dissociation of adsorbed HCOOH into adsorbed HCOO and H on the Ru(0001) surface precovered with 1.9 MeCp ligands per nm², supercell area of 1.59 nm² by harmonic transition-state theory on r²SCAN+rVV10//rev-vdW-DF2 (remark: the same calculation in rev-vdW-DF2 missed its lab check on clean surfaces' barriers) → log10 of the forward rate constant in s⁻¹ at 200 °C 11.6, log10 of the forward rate constant in s⁻¹ at 300 °C 11.9, log10 of the forward rate constant in s⁻¹ at 400 °C 12.1, log10 of the site-normalized backward rate constant in s⁻¹ at unit coverages, 300 °C -1.8
amorphous Al2O3 on amorphous InGaZn4O7, O atom (bonded to 1 H at 0.97 Å and 3 Al at 1.98 to 2.10 Å; bonded to the added H; 1.7 Å into the amorphous Al2O3 from the interface) at an O vacancy with added 2 H (charge +4; 0.1 Å into the amorphous InGaZn4O7 from the interface) in a stack by HSE06 ΔSCF (remark: atoms' shifts narrowly missed their lab check; one small model of the interface; includes a wider rearrangement of the stack; the passivant doesn't stay bonded at the defect) → ΔBE(O 1s) vs. the interior mean of defect-free amorphous Al2O3 2.90 eV
Q³ α-cristobalite SiO2(101) surface (4.9 SiOH nm⁻²), band of the umbrella of CH3 bonded to N (6 modes per cell) at the reacting site after the step Ge-O-H* + Hf(NMe2)4 → Ge-O-Hf(NMe2)3* + HNMe2 (earlier: GeCl4 binds at O-H and loses Cl as HCl, then H2O replaces the grafted group's Cl with OH, releasing HCl (three times)), 1.6 nm² surface cell by r²SCAN+rVV10 (remark: such values missed their lab check in r2SCAN+rVV10; the product may have lower forms) → intensity-weighted harmonic frequency ΣI_iω_i/ΣI_i 1448 cm⁻¹, harmonic frequency of the deuterated isotopologue (D replacing H) 1099 cm⁻¹
excess In atom in non-crystalline Ta3N5, mean of per-cell minimum-energy sites by HSE06 on r²SCAN geometries (remark: not checked against measurements; a learned potential made the glass; charge or spin leaves the guest in some cells; a charge between them is left out, as it didn't stay on the guest) → ε(3+/+) − E_v 1.81 eV
4H-SiC, (P(Si)–Cl(C)) defect complex, lowest-energy structure taken separately for each charge by HSE06 (remark: not checked against measurements) → ΔE_f (q = 0) at a hydrostatic volume change ΔV/V_0 = -1.5% 267 meV, ΔE_f (q = 0) at a hydrostatic volume change ΔV/V_0 = +1.5% -265 meV, E_form(ε_biax = -2%) − E_form(ε_biax = 0), (001) plane, q = 0 476 meV, E_form(ε_biax = +2%) − E_form(ε_biax = 0), (001) plane, q = 0 -568 meV, formation enthalpy change of the defect in charge state 0 with uniaxial loading along [100] to -1% strain, preferred orientation 65 meV, formation enthalpy change of the defect in charge state 0 with uniaxial loading along [100] to +1% strain, preferred orientation -129 meV
organosilicate glass (SiCOH) with CH2 as a quarter of its bridges (modelled as Si32C16O48H32), reaction Si-O + H2S → Si-SH + H-O of one molecule with one Si-O bond, at one 1.64 Å bond picked for a low transition state, with the attacked Si bonded to 3 O and 1 C, and the leaving O to 2 Si at an angle of 135° to the bond, with the molecule beside it, before it reacts by r²SCAN+rVV10 (remark: the glass is a bond-switching model) → QTAIM charge of the attacked Si center 3.15 e, net Bader charge on the departing O -1.64 e, q_Bader(S of the molecule) 0.07 e, Bader charge q(H) of the transferred atom -0.03 e
HfC (Fm-3m), Ga on C's site, rich limits set by the pure elements or spontaneous vacancies, ignoring other compounds by PBEsol on r²SCAN geometries (remark: not checked against measurements) → heat of solution of bulk gallium at the Hf-rich limit 2.46 eV, heat of solution of bulk gallium at the C-rich limit 3.68 eV
β-PbF2 (111) surface, reaction Pb(TMEDA)* + 2 F* → Pb vacancy + PbF2(TMEDA)(g) (TMEDA = tetramethylethylenediamine) at a top Pb atom (originally bonded to 7 F), 1.35 nm² supercell by HSE06-D3(BJ)//r²SCAN+rVV10 (remark: not checked against measurements; the vacancy's form may be peculiar to r2SCAN+rVV10) → desorption energy of the volatile etch product 2.99 eV
amorphous In-Ga-O with In:Ga = 2:1, In atom (neighbours O at 2.08, 2.14, 2.17, 2.17, 2.24 and 2.29 Å; nearest metal Ga at 3.23 Å; 2.13 Å from the defect) at an O vacancy (charge +2; the missing O was bonded to 3 In; nearest metals In at 1.8 Å, In at 2.1 Å, In at 2.5 Å, In at 3.3 Å and Ga at 3.3 Å) by LAK ΔSCF on r²SCAN geometries (remark: not checked against measurements; a learned potential made the glass; includes a lasting rearrangement of the glass; without the cell's charged background, about 0.2 eV higher per unit of positive charge) → In 3d BE shift vs. mean In BE of the defect-free film -0.47 eV
Hf(NH3)F4* dissociation to Hf(NH2)F4* + H* on the HfN(100) surface exposing both Hf and N by optB88-vdW//rev-vdW-DF2 (remark: the same calculation in rev-vdW-DF2 missed its lab check) → activation energy from the adsorbed reactant 1.08 eV
the transition state of the gas-phase ligand exchange RuOF4 + Al(CH3)2Cl → RuOClF3 + Al(CH3)2F, singlet path, step 1 of 2 by ωB97X-D3(BJ) → scissile Ru–F bond distance 1.89 Å, Mayer bond order of the reaction's scissile Ru–F bond 0.60, scissile Al–Cl bond distance 2.14 Å, Mayer bond order of the reaction's scissile Al–Cl bond 1.06, Ru–Cl separation for the bond created by the reaction 4.13 Å, Mayer bond order of the Ru–Cl bond formed in the reaction 0.02
thermal ALD of NiAl on Al/Ni-terminated NiAl(110) from Ni(iPr-amd)2, then AlI3, then H2, doses: 10 Pa for 2 s then 100 Pa for 10 s then 100 Pa for 10 s, with 5 s purges, iPr-amd: N,N'-diisopropylacetamidinate by a mean-field microkinetic model on rev-vdW-DF2 (worse than guessing on published processes) (remark: this model missed its lab check; the window may not be saturated; the precursor already loosens a ligand as it lands; the model has no sink for the precursor's carbon, so any that stays limits growth; no sign that the precursor is stable; rests on which adsorbates are assumed to crowd each other; the precursor may go on decomposing, so the real window may end far lower; the film may be impure; a dose's limit may be the assumed depth at some temperatures) → ALD process window, max. temperature (50–400 °C scanned) 400 °C
AlH(N(CH3)3) adsorbed on Al/Cu-terminated θ-CuAl2(101) by rev-vdW-DF2 (remark: this method missed its lab check) → E_form using solid Al and CH4, NH3 and H2 gases as references 1.42 eV
wurtzite AlN (P63mc), Pt on Al's site, charge -2, spin 1/2, about C1 symmetry, nucleus: Al with 4 N at 1.82 to 1.90 Å, 3.02 Å from the atom with the most spin by r²SCAN on HSE06 geometries (remark: the isotropic part lacks core polarization) → a_iso(²⁷Al) 13.5 MHz, axial part b of the aluminum-27 hyperfine interaction (A∥ = A_iso + 2b) 1.61 MHz
WO3 (amorphous), reaction W-O + HCl → W-Cl + H-O of one molecule with one W-O bond, for one representative 1.81 Å W–O bond, attacked W coordinated by 4 O, leaving O by 2 W, W–O–W angle 124° by r²SCAN on r²SCAN+rVV10 geometries (remark: the same calculation in r2SCAN+rVV10 missed its lab check on reaction energies; a learned potential made the glass; its cells are open ones, with large voids; the search is unsure in glasses with a metal; the attacked bond doesn't fully break) → reaction energy relative to the gas-phase molecule and the pristine glass (negative = exothermic) 0.11 eV
amorphous Ga-Zn-O with Ga:Zn = 2:1, Ga atom (neighbours O at 1.83, 1.84 and 1.89 Å; H at 1.55 Å; nearest metal Ga at 2.88 Å; 1.55 Å from the defect) at interstitial H (charge -1; as H on metal; nearest metals Ga at 1.5 Å, Ga at 2.5 Å, Ga at 2.8 Å, Ga at 3.0 Å and Ga at 3.1 Å) by r²SCAN (remark: not checked against measurements; a learned potential made the glass; usually not the lowest form at this charge; without the cell's charged background, about 0.2 eV higher per unit of positive charge; with the core hole its sign may differ) → initial-state ΔBE(Ga 1s) vs. the Ga mean in the defect-free film -0.41 eV, change in the atom's initial-state Ga 1s binding energy on introducing the defect -0.45 eV